Computed values

When LaRhHg (space group Cmcm) is calculated with DFT-r2SCAN, the atomic volume is 23.5 Å³/atom.
When Mn$_2$RuAl (space group F-43m) is calculated with DFT-r2SCAN, the ΔH$_f$ is -0.39 eV/atom.